Computed values

RPBE//rev-vdW-DF2 gives atomic B adsorbed on Ni/Si-terminated NiSi(111) (remark: the same calculation in rev-vdW-DF2 missed its lab check) an E_form using BH3 gas and H2 gas as references of -0.80 eV.
RPBE//rev-vdW-DF2 gives surface-bound CH2C(CH2)N on silicon-terminated NiSi2(111) (remark: the same calculation in rev-vdW-DF2 missed its lab check) a formation energy taking CH4(g), NH3(g) and H2(g) as reference states of 4.04 eV.
hybrid DFT (HSE06) predicts that O-vacancy defect in an a-In-Zn-O film composition of In:Zn = 5:1 (atomic) (average over sites, Fermi energy at the conduction band bottom, with respect to ½O2) (remark: a learned potential made the glass; not checked against measurements) has a formation energy of the defect in the +2 charge state of 2.00 eV.
DFT (r2SCAN) predicts that a substitutional fluorine impurity (F_O) in amorphous In-Ga-Zn-O of composition In:Ga:Zn = 1:2:1 (O site coordinated by one Ga (1.88 Å), two Zn (2.03, 2.12 Å) and one In (2.32 Å) in the pristine host, Fermi level at CBM, relative to ½F2 and ½O2) (remark: a learned potential made the glass; not checked against measurements; one site in one model; includes a lasting rearrangement of the glass) has a formation energy of the defect in the +1 charge state of -0.78 eV.